Computed values

| compound | space group | system | method | remark | result |
|---|---|---|---|---|---|
| AgGeSiP3 | Cm | - | HSE06 | - | energy of formation -0.08 eV/atom |
| tetragonal ordered Cd0.2Zn0.8Te0.2Se0.8 | I-4m2 | - | r2SCAN+rVV10 | - | volume 24.6 Å³/atom |
| triclinic ordered Mg0.0625Zn0.9375GeAs0.5P1.5 | P1 | - | r2SCANh | - | energy of formation -0.29 eV/atom |
| tetradymite-type Sb2Te2Se | - | - | optB86b-vdW | - | energy of formation -0.18 eV/atom |
| Y8Si11 | Imm2 | interstitial Be | r2SCAN | with one Si atom pushed out of its site, with the framework broken | binding energy of one added Be atom 0.30 eV |
| cubic InPd7 | Fm-3m | (111) surface | RPBE | - | adsorption energy of H by RPBE -0.50 eV |
| trigonal actinium sesquioxide | P-3m1 | - | the study of doping limits (r2SCAN, against HSE06's band edges) | - | n-type doping limit below the conduction-band bottom -0.17 eV; p-type doping limit above the valence-band top 0.96 eV |
| hexagonal IrSb | P63/mmc | - | r2SCAN | - | density 13.34 g/cm³; energy above competing phases 95 meV/atom; cohesive energy 5.07 eV/atom; states at Fermi level 0.45 per eV per atom |